Q: What does DFT-r2SCAN give for MgPtCuZn (space group I-4m2)?
A: The Pt 5d PDOS at EF (states/eV/Pt atom) is 0.22, the Cu 3d PDOS at EF (states/eV/Cu atom) is 0.12 and the Zn 3d PDOS at EF (states/eV/Zn atom) is 0.006.

Task: estimate the DFT-r2SCAN result for Ba5In2Bi (space group I4/mcm).
Answer: number of electrons in occupied 6s states per Bi atom 1.9, Bi 6s-band center vs. EF (occupied states) -10.31 eV, number of electrons in occupied 6p states per Bi atom 4.9 and Bi 6p-band center vs. EF (occupied states) -1.87 eV